Calculated properties

Mo2Ti3Mn (space group R-3m)
functional: HSEsol
cell volume per atom: 14.7 Å³/atom